{"compound": "a-InGaZnO₄", "system": "O atom (bonded to 1 Ga and 2 Zn; 3.87 Å from the defect) at interstitial H (charge +1; as a hydroxyl; nearest metals Zn at 2.4 Å, Zn at 2.5 Å, Zn at 2.5 Å, In at 2.7 Å and Ga at 2.9 Å)", "method": "r2SCAN", "remark": "not checked against measurements; a learned potential made the glass; without the cell's charged background, about 0.2 eV higher per unit of positive charge; with the core hole its sign may differ", "O 1s XPS binding energy shift (initial-state approximation) referenced to the mean of all O sites in the defect-free film [eV]": -0.32, "change in the atom's initial-state O 1s binding energy on introducing the defect [eV]": 0.02}